{"compound": "HfTi3Ni4Ga2Bi2", "space_group": "C2", "method": "SevenNet-l3i5 (machine-learned potential)", "G_VRH [GPa]": 27.78, "Young's modulus (Voigt–Reuss–Hill average) [GPa]": 77.02, "Γ-point frequency of the computational cell's topmost phonon branch [cm⁻¹]": 260.6, "energy of mixing ΔE_mix (reference states: Hf2Ni2GaBi and Ti2Ni2GaBi, both in space group I-42d) [meV atom⁻¹]": 9.302, "Poisson's ratio ν_H in the Hill approximation": 0.386, "aggregate compressional wave velocity V_P [km/s]": 4.155}
{"compound": "Ir2Ni3Cu3Al8", "space_group": "P4mm", "system": "neutral Ir vacancy (8-fold site), 32-atom cell, from the pure elements", "method": "BLYP", "remark": "doubtful: it includes the strain energy of another functional's geometry", "formation energy E_f [eV]": 1.31}
{"compound": "LiSbS", "space_group": "P21/m", "system": "(010) facet, 19.6 Å thick film", "method": "HSE06", "calculated energy band gap [eV]": 0.00}
{"compound": "In8Sn", "space_group": "I4/mmm", "system": "(001) surface, 5.0 Å film", "method": "rMS-RPBEl", "remark": "doubtful", "DOS within ~0.2 eV of E_F [states/eV per atom]": 0.659}
{"compound": "HfWSi", "space_group": "Pnma", "system": "neutral W vacancy, 24-atom cell, from the pure elements", "method": "r2SCAN+SOC", "remark": "doubtful: it includes the strain energy of another functional's geometry", "formation energy E_f [eV]": 2.28}
{"compound": "Ca-Pt-Zn-Sn compound Ca2Pt4ZnSn3", "space_group": "P-4m2", "system": "point defect Va_Pt× (site 2 of 3), relative to the pure elements, supercell of 30 atoms", "method": "optB88-vdW", "remark": "doubtful: it includes the strain energy of another functional's geometry", "formation energy E_f [eV]": -0.17}
{"compound": "chalcostibite CuSbS2", "space_group": "Pnma", "system": "Cr substituting for Cu, 1 in 8", "method": "r2SCANh", "calculated largest gap near E_F [eV]": 0.797, "calculated energy separation between the highest filled and lowest empty states [eV]": 0.797, "total spin moment m_s of the cell [μ_B]": 5, "largest local spin magnetic moment μ_spin [μ_B]": 3.820, "expt.": "undoped CuSbS2 (Pnma): band gap = 1.5 eV (approximate)"}
{"compound": "Nb-Ru compound Nb8Ru", "system": "(101)-cut slab, film thickness ~9 Å, {310}-oriented with respect to the parent cubic axes", "method": "PBEsol", "cell length a [angstrom]": 9.711, "b lattice parameter [angstrom]": 10.24, "average distance from each atom to its closest neighbor [angstrom]": 2.641, "vertical distance between the top and bottom atoms [angstrom]": 7.878}
{"compound": "Zr-Ti-Pd compound Zr2TiPd5", "space_group": "I4/mmm", "method": "HISS", "remark": "doubtful: it includes the strain energy of another functional's geometry", "energy of mixing ΔE_mix (reference states: Ti3Pd5 and Zr3Pd5, both in space group P4/mmm) [meV atom⁻¹]": 6.189}
{"compound": "gallium telluride Ga2Te5", "space_group": "I4/m", "system": "point defect Na_Te (4-fold site), substituted fraction x = 1/20", "method": "PET-OMat-S (machine-learned potential)", "substitutional energy [eV]": -1.19}
{"compound": "titanium palladium nitride Ti2PdN", "space_group": "P63/mmc", "method": "PBEsol", "formation energy [eV per atom]": -1.26}
{"compound": "CrCo3", "system": "(0001) film, about 8 Å thick, with Fe for the outermost Co", "method": "r2SCAN", "remark": "doubtful: the cells may be in different spin or electronic states, so their differences needn't come from the stated change", "work function Φ [eV]": 5.12}